Calculations on CoRh₂Al₃ (#164) with SevenNet-0 (machine-learned potential) yield a volume of 13.0 Å3/atom.
With GGA-PBE, we obtain for ordered InTe₀.₂₅S₀.₇₅ (#6) a volume of 28.7 Å3/atom.